Compound; Space group; System; Theory; Cell volume per atom [Å³ per atom]
Co7Al; Fm-3m; -; optB86b-vdW; 10.8
RbCoO2; P6_3/mmc; -; mBEEF; 12.2
Ba2CoZnN; P4/mmm; -; r²SCAN+rVV10; 23.2
LaNiCuSi2; P4/nmm; +1.5% equibiaxial strain in (001); SevenNet-0 (machine-learned potential); 16.8